| formula | space group | case | method | remark | result |
|---|---|---|---|---|---|
| corundum (Al₂O₃) | - | Si dopant on an Al site next to a Zn dopant on an Al site | HSE06 | - | binding energy E_b for Si_Al⁺¹ + Zn_Al⁺¹ → (Si_Al–Zn_Al)⁺² (> 0 is attractive) -0.16 eV; binding energy E_b for Si_Al⁺¹ + Zn_Al⁰ → (Si_Al–Zn_Al)⁺¹ (> 0 is attractive) 0.16 eV; binding energy E_b for Si_Al⁺¹ + Zn_Al⁻¹ → (Si_Al–Zn_Al)⁰ (> 0 is attractive) 0.62 eV; binding energy E_b for Si_Al⁻¹ + Zn_Al⁻¹ → (Si_Al–Zn_Al)⁻² (> 0 is attractive) -0.05 eV |
| alpha-quartz O₂Si | P3₂21 | As dopant on a Si site next to a H interstitial defect | r²SCAN | As_Si–H_i(+2) is lower with its parts further apart | binding energy E_b for As_Si⁺¹ + Hᵢ⁺¹ → (As_Si–Hᵢ)⁺² (> 0 is attractive) -1.39 eV |
| wurtzite OZn | - | Cu dopant on a Zn site next to a Ga dopant on a Zn site | r²SCAN | - | binding energy E_b for Cu_Zn⁰ + Ga_Zn⁺¹ → (Cu_Zn–Ga_Zn)⁺¹ (> 0 is attractive) 0.11 eV |
| h-BN | P63/mmc | Be on B's site next to Mg on B's site | HSE06 | the host may rearrange around Be_B–Mg_B(+1) | binding energy E_b for Be_B⁰ + Mg_B⁺¹ → (Be_B–Mg_B)⁺¹ (> 0 is attractive) 1.01 eV |